When Al replacing Si in tribarium silicate (Ba3SiO5) (P-43m) (1 in 4) is calculated with r²SCAN+D4, the net magnetic moment of the simulation cell (spin only) is 1 μ_B and the maximum site-projected spin moment is 0.234 μ_B.
When the (11-20) face of PdNi5 (P-3m1) (7.6 Å film) is calculated with DFT-r2SCAN, the workfunction is 4.34 eV.
We ran TASK on vanadium replacing Hf in hafnium oxide (HfO2) (P42/nmc) (12.5% V) and found that its net magnetic moment of the simulation cell (spin only) is 1 μ_B and its maximum site-projected spin moment is 1.049 μ_B.
We ran DFT-HSE06 on a neutral S vacancy (site 3 of 3) in ordered PbS0.625Se0.125Te0.25 (P2/m) (32-atom cell, from the pure elements) (remark: doubtful: it includes the strain energy of another functional's geometry) and found that its energy of formation is 2.37 eV.